DFT results

When Ga on As's site in zinc-blende GaAs in F-43m (charge +1, spin 3/2, about Td symmetry, nucleus: As with 4 Ga at 2.45 to 2.46 Å, 6.94 Å from the atom with the most spin, mean of 12 alike) is calculated with DD-PBE0 on HSE06 geometries (remark: the ground state is unsure; the isotropic part lacks core polarization), the ⁷⁵As isotropic hfcc is -0.44 MHz and the b(⁷⁵As) (anisotropic hf term, A∥ = a + 2b) is 0.68 MHz.